DFT results

rev-vdW-DF2 predicts that an ordered monolayer of the alcohol C4H10O (R-OH → RO* + ½ H2, R = butyl) on bare (111)-oriented copper surface (grafting density 3.64 molecules/nm², 1 per simulation cell) (remark: not checked against measurements) has an energy change per molecule on reaction of the gas with the uncoated surface (negative if energy is released) of -0.52 eV, a ΔE_rxn per unit area (vs uncoated surface + gas, negative if exothermic) of -1.9 eV/nm² and a bare-substrate work function of 5.07 eV.
PBEsol ΔSCF on r²SCAN+rVV10 geometries gives a C atom (in C10H24MoN3; bonded to 3 H and C; one of 6 alike) of the adsorbed product of the step Si-H* + Mo(NtBu)2(NMe2)2 → Si-Mo(NtBu)2(NMe2)* + HNMe2 on Si(100)-(2×1), with one H on each dimer atom (coverage 0.85 per nm²) (remark: its lab check passed, but had no case like this; the product may have lower forms) a C 1s core-level binding energy (CLBE, from the surface's pre-adsorption vacuum level, aligned to one measured peak) of 289.57 eV.
PBEsol gives the MnP-type NiSi(010) / 4 atomic planes of hcp Ti(0001) / bcc W(110) junction (listed from the bottom up, matched at 3:12:13 surface cells, strained by up to 2.9%, each crystal's close-packed rows turned from the last one's by 13° then 0°) (remark: the same calculation in r2SCAN missed its lab check; an idealized interface) a work of adhesion (between the lower NiSi and the Ti) of 4.34 J/m² and a Wad (Ti/upper W) of 5.30 J/m^2.
DD-PBE0 on HSE06 geometries gives aluminum replacing lanthanum (AlLa) in A-type lanthanum(III) oxide (charge -1, spin 1/2, about Cs symmetry, nucleus: La with 7 O at 2.35 to 2.70 Å, 6.81 Å from the atom with the most spin) (remark: the cell is far too small for this state) a site spin magnetisation (Voronoi-cell integration) of 0.003 electrons.
HSE06 on r²SCAN+rVV10 geometries gives silicon-doped Hf₀.₅Zr₀.₅O₂ in the polar Pca2_1 phase, Si on 6.25% of cation sites (Hf₁₅Zr₁₅Si₂O₆₄ SQS (one configuration), (001) film strained biaxially by -2%, collective polarization reversal, o-t-o path) (remark: not checked against measurements) an activation barrier for ferroelectric switching of 36.8 meV per formula unit.
r²SCAN+rVV10 on rescaled r²SCAN geometries predicts that N trapped at a vacancy of Al in PtAl2 [Fm-3m] (remark: not checked against measurements; a lower, broken-up form of the interstitial isn't counted) has a log10 of the vacancy concentration per host atom required to trap 50% of the N at 100 °C of -14.3, a log10 of the vacancy concentration per host atom required to trap 50% of the N at 400 °C of -8.1 and a log10 of the vacancy concentration per host atom required to trap 50% of the N at 800 °C of -5.2.
ωB97M-V//ωB97X-D3(BJ) gives the gas-phase dissociation MgCp(SMe)⁻ → Mg(SMe) + Cp⁻ (remark: not checked against measurements) a fragmentation energy at 0 K of 1.99 eV.
r²SCAN on r²SCAN+rVV10 geometries predicts that the adsorbed product of the step Si-H* + HfCl4 → Si-HfCl3* + HCl on (0001)-oriented 4H-SiC with all top-layer Si atoms capped 1:1 by H (θ = 1.02 nm⁻²) (remark: the product may have lower forms) has an adsorbate-induced vacuum level shift relative to the adsorbate-free surface of 0.36 eV.
a mean-field microkinetic model on r²SCAN+rVV10//rev-vdW-DF2 (worse than guessing on published processes) gives MoSi₂ thermal ALD with alternating Mo(CO)₆ and SiH₃CH₃ pulses, Mo(CO)₆ first, on Si-terminated tetragonal MoSi₂(112) (doses: 10 Pa for 2 s then 100 Pa for 10 s, with 5 s purges) (remark: this model missed its lab check; the model has no sink for the precursor's carbon, so any that stays limits growth; saturation is unsure, as dense layers rebuild the surface; no growth of MoSi2, with solid SiC favoured; that may be false, as this functional puts deposition too far uphill) a net Mo growth per cycle at 100 °C of 0.00 atoms/nm², a net Si growth per cycle at 100 °C of 0.00 atoms/nm², a net Mo growth per cycle at 200 °C of 0.00 atoms/nm², a net Si growth per cycle at 200 °C of 0.00 atoms/nm², a net Mo growth per cycle at 400 °C of 0.00 atoms/nm² and a net Si growth per cycle at 400 °C of 0.00 atoms/nm².
B2GP-PLYP-D3(BJ)//ωB97X-D3(BJ) predicts that dissociative electron ionisation of an isolated Ru(C₂H₄)(CO) molecule into Ru(C₂H₄)⁺, neutral CO and 2 outgoing electrons (remark: not checked against measurements; a ground state's spin is unsure) has an Eth (thermochemical, 0 K) of 9.15 eV.
RPBE on rescaled rev-vdW-DF2 geometries predicts that the Al-terminated Al₃Ta(110) slab with Sb substituted at one Al site 1.1 Å below the surface (optimized geometry has Sb off its nominal site) (remark: the same calculation in rev-vdW-DF2 missed its lab check on pure metals) has a ΔE_sub (Sb from SbH₃(g) − 3/2 H₂(g), Al to Al(s)) of -0.22 eV and a seg. energy (ref. like site at depth 4.0 Å, negative favors this site) of -1.16 eV.
rev-vdW-DF2 gives CN/CoAl(110), Al/Co-terminated surface (lateral cell area: 0.91 nm²) a surface work function at 4.4 adsorbates/nm² of 5.67 eV, a mean Bader charge per adsorbate at 4.4 per nm² of -1.10 e, a surface work function at 5.5 adsorbates/nm² of 5.68 eV, a mean Bader charge per adsorbate at 5.5 per nm² of -1.29 e, a surface work function at 6.6 adsorbates/nm² of 5.90 eV and a mean Bader charge per adsorbate at 6.6 per nm² of -1.26 e.
ωB97M-V without VV10//ωB97X-D3(BJ) predicts that gaseous TiCl3(OCH2CF3) (name: trichloro(2,2,2-trifluoroethoxo)titanium) has a permanent electric dipole moment of 2.70 D.
rev-vdW-DF2 on r²SCAN+rVV10 geometries gives one triplet O2 molecule in normal-density SiO₂ continuous random network generated by bond switching (lowest-energy site in one cell, centered 3.15 Å from the nearest atom of the pristine glass, shortest O–O contact 3.14 Å) (remark: not checked against measurements; the glass is a bond-switching model; the search can miss sites where the gas takes an electron or reacts) a ΔE_sol (free gas → dissolved state, negative if exothermic) of -0.26 eV.
LC-ωPBE-D3(BJ)/SMD//B3LYP-D4 predicts that the aqueous-phase peracetic acid oxidation of the Ge-Si bond in a GeH(GeH₃)(SiH₃)-SiH₃ cluster representing SiGe (one-step oxidation, [etchant] = 1 M, 3 extra explicit H2O) (remark: this method missed its lab check; ωB97M-V's barriers for Ge and SiGe are far above those from measured etch rates) has an effective activation Gibbs energy at 25 °C (maximum rise above the lowest preceding minimum, reactants included) of 128.1 kJ/mol and a log10 k (Eyring, per bond, k in s⁻¹, 25 °C, 1 M etchant) of -9.6.
r²SCAN ΔSCF gives a Zr atom (bonded to 5 O at 2.08 to 2.72 Å and 3 Ti at 2.96 to 3.48 Å; 2.7 Å into the orthorhombic Hf0.5Zr0.5O2 from the electrode's outer plane that the polarization points towards) in a stack of orthorhombic Hf₀.₅Zr₀.₅O₂ capacitor with TiN(111) electrodes (remark: atoms' shifts narrowly missed their lab check; one small model of the interface; the stack's own moments are left out; a final state screened by an electron from the metal, up to 1 eV under the poorly screened one; the oxide's binding energies are probably too high) a Zr 3d binding-energy shift from gaseous ZrF₄ (Fermi-level reference for the solid, vacuum-level reference for the gas) of -10.15 eV.
ωB97M-V/SMD//B3LYP-D4 predicts that the aqueous cleavage of the Ga-N bond of Ga(OH)2(H2O)-NHGa(OH)2(H2O) (a cluster model of GaN) by oxalic acid (3 additional explicit waters, etchant concentration 1 mol/L, via initial coordination of the entering group to the metal) (remark: this method missed its lab check; no saddle was found, so a constrained structure stands in for it; includes the metal's uptake of water; the metal may hold too few waters; forms with a further bridge, which can be much lower, were left out) has a Gibbs free energy of TS3 (Ga-N bond cleavage) relative to the separated reactants at 25 °C of -3.3 kJ/mol.
HSE06 gives the oxygen-oxygen pair (Oᵢ–Oᵢ) in α-aluminium oxide [R3̄c, #167] (charge +2, spin 1, about C1 symmetry, nucleus: O with 1 O at 1.31 Å and 1 Al at 1.80 Å, part of the defect, 2.67 Å from the atom with the most spin) an isotropic ¹⁷O HFCC of -15.6 MHz, a ¹⁷O dipolar hyperfine coupling T (A∥ = a_iso + 2T) of -32.4 MHz, a quadrupolar coupling constant χ of oxygen-17 of -15.1 MHz, a ηQ of 0.70, a site spin magnetisation (Voronoi-cell integration) of 0.345 electrons and a Ns↑ − Ns↓ in the atom's PAW sphere of 0.006 electrons.
HSE06 gives an O vacancy holding one H in amorphous Ga-Zn oxide (Ga:Zn = 1:1) (mean over 4 sites with 1×Ga + 3×Zn around each) (remark: a learned potential made the glass; not checked against measurements; leaves out levels buried in the valence band; some of its traps are shallow in r2SCAN, and may ionise in a larger cell) an EKS − E_CBM for the filled defect level, q = -1 of -1.41 eV.
HSE06 (relaxed in HSE06) gives a peroxide defect formed by hole self-trapping (charge state +2) in amorphous In-Ga-Zn-O (In:Ga:Zn = 1:3:6) (within a few Å of a VBM O site, initial bonds: O–Zn 1.87 Å, O–Zn 1.91 Å, O–Zn 1.92 Å) (remark: a learned potential made the glass; not checked against measurements, and a related check on crystals missed; one site in one model) an effective U of the defect of 0.35 eV.
r²SCAN gives yttrium replacing titanium (YTi) in anatase (titanium(IV) oxide) (remark: this charge state isn't settled) a r_min(Y–O), charge state q = +3 of 2.05 Å, a magnitude of the Y displacement from its lattice site for defect charge +3 of 0.60 Å, a r_min(Y–O), charge state q = +2 of 2.09 Å, a magnitude of the Y displacement from its lattice site for defect charge +2 of 0.12 Å, a r_min(Y–O), charge state q = +1 of 2.10 Å and a magnitude of the Y displacement from its lattice site for defect charge +1 of 0.15 Å.
CCSD(T)//ωB97X-D3(BJ) predicts that SiH₂I₂ + HCl → SiH₂ClI + HI (gas-phase protonolysis) has a heat of reaction ΔH at 298 K of -11.5 kJ/mol.
transition-state theory on HSE06-D3(BJ)//r²SCAN+rVV10 with a CCSD(T) cluster correction predicts that the etch step (*N)2(*NH)SiF + HF(g) → (*N)2SiF2···*NH2 (HF adding across the Si-N back bond (to *NH), with a neighbouring group of the surface as the proton's relay) on (0001) face of beta-Si₃N₄ carrying 6.0 OH and 6.0 NH groups per square nanometer (1.50 nm² slab model) (remark: r2SCAN+rVV10 missed its lab check on barriers; the surface is metastable, as it has a lower form) has a base-10 logarithm of the reaction rate in s⁻¹ per unoccupied site, starting from the gaseous reactant at 1 Torr and 25 °C of -14.1, a base-10 logarithm of the reaction rate in s⁻¹ per unoccupied site, starting from the gaseous reactant at 1 Torr and 250 °C of -7.2, a base-10 logarithm of the reaction rate in s⁻¹ per unoccupied site, starting from the gaseous reactant at 1 Torr and 600 °C of -3.6, a log10 of the elementary-step rate constant in s⁻¹ from the adsorbed state at T = 25 °C of -11.7, a log10 of the elementary-step rate constant in s⁻¹ from the adsorbed state at T = 250 °C of -1.5 and a log10 of the elementary-step rate constant in s⁻¹ from the adsorbed state at T = 600 °C of 3.8.
RPBE gives Sn at the coincidence interface of Rh(111) with O-terminated α-quartz SiO2(0001) (one solute atom per 0.81 nm², matched at 13:4 surface cells, rotated by 13.9°, SiO2 strained by -1.5% and -1.5%) (remark: not checked against measurements; an idealized interface, with no sites tried inside the SiO2) an energy change on moving the solute from a substitutional site in bulk Rh to the most stable segregation site of -0.89 eV.